Q: What does r2SCAN+rVV10 give for a shorted capacitor of polar (Pca21) Hf0.5Zr0.5O2 (001) between Ti-ended TiN(111) electrodes (8 cation planes thick, ordered alloy, rock-salt TiN strained to fit the film, abrupt single-domain model, polarization counted from cubic fluorite, polarized from bottom to top, with one added O atom between cation planes 1 and 2 from the bottom, one per 79 Å², neutral cell, planes counted from the interface that the polarization points away from) (remark: not checked against measurements; the film became distorted at an interface)?
A: The density of states at the Fermi level in cation plane 7 is 0.038 per eV per cation and the density of states at the Fermi level in cation plane 8 is 0.29 per eV per cation.

Q: What does r2SCAN+rVV10 give for a shorted capacitor of polar (Pca21) ZrO2 (001) between N-ended ZrN(111) electrodes (8 cation planes thick, rock-salt ZrN strained to fit the film, single domain, polarization counted from cubic fluorite, planes counted from the interface that the polarization points away from) (remark: not checked against measurements; the electrode is strained by up to 6.2%; an electrode reconstructed; an interface reacted)?
A: The density of states at the Fermi level in cation plane 7 is 0.00046 per eV per cation and the density of states at the Fermi level in cation plane 8 is 0.011 per eV per cation.